DFT results

According to r2SCAN meta-GGA, NiRuTa6 (Pm-3) (remark: metallic, and in good metals electrons carry most of the heat) has a bulk-to-shear modulus ratio of 2.15, a longitudinal sound velocity of 4.88 km s⁻¹, a S-wave velocity VS of 2.62 km s⁻¹, a vm of 2.92 km s⁻¹, a Debye characteristic temperature of 341 K and a glass limit of κ_lat of 0.86 W m-1 K-1.